compound  symmetry  case  functional  remark  result
rhombohedral Sb2Te3  -  substitutional bismuth on the antimony site (Bi_Sb), 1 in every 14 substituted  HSE06  doubtful: it includes the strain energy of another functional's geometry  substitution energy -0.3 eV
Hf2MnPd9  P4/mmm  substitutional scandium on the hafnium site (Sc_Hf), 1 in every 4 substituted  PET-OMat-S (machine-learned potential)  -  substitution energy 0.2 eV
ScSe  P-6m2  (11-20) surface, 16.3 Å film  r2SCAN  -  calculated energy band gap 0.0 eV
Pt3Ag  R-3m  (11-20) slab, 8.3 Å slab  r2SCAN  -  avg. NN distance rNN 2.674 Å; film thickness (nucleus to nucleus) 7.225 Å; shortest interatomic distance d_min 2.622 Å
Ta8Ni  I4/mmm  -  optB88-vdW  -  density of electronic states g(E) within roughly 0.2 eV on either side of the Fermi level 0.874 states/eV per atom
Hf2TaRu  P4/mmm  (110) slab, 9.1 Å slab  r2SCAN  -  surface energy σ 2.2 J/m^2
Ir4PtAl5  P4/mmm  substitutional silicon on the aluminum site (Si_Al) (next to 8 Ir), 1 in every 20 substituted  PBEsol  -  density of electronic states g(E) within roughly 0.4 eV on either side of the Fermi level 0.219 states/eV per atom
Sc2InSe  R-3m  (11-20) slab, 7.3 Å slab  HISS  -  density of electronic states g(E) within roughly 0.2 eV on either side of the Fermi level 0.645 states/eV per atom
MoNiCuAl  P4mm  substitutional silver on the copper site (Ag_Cu), dopant: Ag, 12.5%  PBEsol  -  a-axis lattice constant 2.707 Å; length of lattice vector c 6.965 Å; average distance from the dopant site to its 12 nearest neighbors 2.705 Å; lattice volume change on a per-atom basis 1.488 %
Hf2MnRh  P4/mmm  (110) slab, 8.9 Å slab  HSE06  -  density of electronic states g(E) within roughly 0.2 eV on either side of the Fermi level 0.322 states/eV per atom; near-EF spin polarization -24.72 %; largest local magnetic moment (spin contribution) 3.837 μB
Ca6Pd5Ag  Cmmm  neutral calcium monovacancy (V_Ca) (next to 2 Ag, 6 Ca and 6 Pd), 36 atoms per supercell  r2SCAN  -  mean radial displacement of the defect's first coordination shell (positive outward) -0.316 Å; largest displacement of a host atom 2.943 Å
WMoC2  Imm2  -  r2SCAN+SOC  -  density of electronic states g(E) within roughly 0.4 eV on either side of the Fermi level 0.181 states/eV per atom